## HfCp2Me2 adsorbed on W(110), with half a layer of O in threefold hollows (2×1), coverage 0.88 per nm², reacted: split into HfC11H13 (on O) and CH3 (on W), 1 Hf-C bond opened
r2SCAN+rVV10 results
remark: not checked against measurements; other products may be lower
energy change on reactive adsorption of the gas-phase molecule (negative if exothermic): -2.17 eV

## ZrCp(NMe2)3 adsorbed on amorphous InGaZnO4 with 6.9 OH per nm², coverage 0.86 per nm², reacted: ZrC11H24N3 (with H from the surface, on Ga and O)
rev-vdW-DF2//r2SCAN+rVV10 results
remark: not checked against measurements; one small patch, and a learned potential made the glass; the surface is metastable, as it has a lower form; other products may be lower
energy change on reactive adsorption of the gas-phase molecule (negative if exothermic): -2.16 eV

## adsorption structure of HfCl₄ on bare, non-hydroxylated α-Al₂O₃(0001), coverage 0.73 per nm², reacted: split into HfCl3 (on Al and O) and Cl (on Al), 1 Hf-Cl bond opened
r2SCAN+rVV10 results
remark: not checked against measurements; other products may be lower
energy change on reactive adsorption of the gas-phase molecule (negative if exothermic): -4.51 eV

## Cr(CO)₆ on p(2×2)-O/Ir(111), 0.25 ML O in fcc hollows, coverage 0.98 per nm², reacted: split into CrC4O4 (on Ir), CO2 (with O from the surface, unbound) and CO (on Ir), 2 Cr-C bonds opened
vdW-DF2 results
remark: not checked against measurements; other products may be lower
energy change on reactive adsorption of the gas-phase molecule (negative if exothermic): -1.92 eV

## CF₃/a-SiO₂ with 4.1 surface OH groups per nm², coverage 0.69 per nm², reacted: split into CF2 (on O) and F (on Si), 1 C-F bond opened
rev-vdW-DF2//r2SCAN+rVV10 results
remark: the same calculation in r2SCAN+rVV10 missed its lab check; one small patch, and a learned potential made the glass; the surface is metastable, as it has a lower form; other products may be lower
energy change on reactive adsorption of the gas-phase molecule (negative if exothermic): -1.36 eV

## HBr on the bare NiAl(110) surface, coverage 1.08 per nm², reacted: split into Br (on Al and Ni) and H (on Ni), 1 Br-H bond opened
r2SCAN+rVV10 results
remark: this method missed its lab check; other products may be lower
energy change on reactive adsorption of the gas-phase molecule (negative if exothermic): -1.84 eV

## InMe3 adsorbed on bare Cu(111), coverage 1.14 per nm², reacted: split into InCH3 (on Cu) and 2 × CH3 (on Cu), 2 In-C bonds opened
r2SCAN+rVV10 results
remark: this method missed its lab check; other products may be lower
energy change on reactive adsorption of the gas-phase molecule (negative if exothermic): -1.96 eV

## CF₃COOH on the bare Cu₂O(111) surface, coverage 0.81 per nm², reacted: split into C2O2F3 (on Cu) and H (on O), 1 O-H bond opened
r2SCAN+rVV10 results
remark: not checked against measurements; other products may be lower
energy change on reactive adsorption of the gas-phase molecule (negative if exothermic): -1.68 eV

## NF₃ on the 2×1 Si(100) surface, each dimer half NH₂- and half H-terminated, with the NH₂ ends all on one side of the row, coverage 0.85 per nm², reacted: split into N (on Si) and 3 × F (on Si), 3 F-N bonds opened
rev-vdW-DF2//r2SCAN+rVV10 results
remark: not checked against measurements; other products may be lower
energy change on reactive adsorption of the gas-phase molecule (negative if exothermic): -10.47 eV

## acetylacetone (enol) adsorbed on bare bixbyite Y2O3(111), coverage 0.52 per nm², reacted: split into C5H7O2 (on Y) and H (on O), 1 O-H bond opened
HSE06-D3//r2SCAN+rVV10 results
remark: other products may be lower
energy change on reactive adsorption of the gas-phase molecule (negative if exothermic): -3.46 eV

## enol tautomer of acetylacetone on pristine GaN(101̄0), coverage 1.01 per nm², reacted: split into C5H7O2 (on Ga) and H (on N), 1 O-H bond opened
rev-vdW-DF2//r2SCAN+rVV10 results
remark: not checked against measurements; other products may be lower
energy change on reactive adsorption of the gas-phase molecule (negative if exothermic): -3.13 eV

## HfCl₄ adsorbed on the hydroxylated monoclinic HfO₂ (1̄11) surface (2.3 terminal OH/nm² and 2.3 bridging OH/nm²), coverage 0.76 per nm², reacted: split into HfCl3 (on Hf and O) and Cl (on Hf), 1 Hf-Cl bond opened
r2SCAN+rVV10 results
remark: not checked against measurements; other products may be lower
energy change on reactive adsorption of the gas-phase molecule (negative if exothermic): -3.20 eV